First-principles data

NaHg2O2I [P6222] by r2SCAN + SOC => r2SCAN gap with the coupling 1.67 eV